Simulation summary

cubic iridium in Fm3̄m, no. 225, suspended (100)-oriented film, 0.96 nm in thickness,, 5-monolayer film, J ∥ [011], 300 K | RPBE on rescaled r2SCAN geometries (remark: not checked against measurements) | ballistic conductance per width 20.8 G₀/nm | ballistic conductance per cross-sectional area 1.66 ×10¹⁵ S/m² | ratio to the bulk's ballistic conductance per area 0.834 | ratio to the bulk's conductivity (at the same constant relaxation time) 0.706
Rh in Fm-3m, free-standing 1.71 nm thick (100) film, 9 atomic layers, 300 K, current along [011] | RPBE on rescaled r2SCAN geometries (remark: not checked against measurements) | ballistic conductance per width (Fermi level shifted by -0.2 eV) 39.7 G₀/nm | ballistic conductance per width (Fermi level shifted by -0.1 eV) 37.7 G₀/nm | ballistic conductance per width (Fermi level shifted by +0.1 eV) 40.6 G₀/nm | ballistic conductance per width (Fermi level shifted by +0.2 eV) 39.7 G₀/nm